Calculated properties

compound	system	theory	remark	vertical CTL (-2 → -1) referenced to the Si VBM [eV]	Franck-Condon shift in the final state of the -2 → -1 charge transition [eV]	ΔQ (-1/-2) [amu^½ Å]
missing Si atom close to the Si2N2O/Si(001) heterointerface	0.9 Å into the Si from interface 2, at a site bonded to 1 N + 1 O + 2 Si	HSE06 hybrid DFT	one site in one model; one charge is only metastable; includes a wider rearrangement of the stack; the carrier is trapped on other atoms nearby; this method missed its lab check; includes rebonding	0.95	0.40	8.9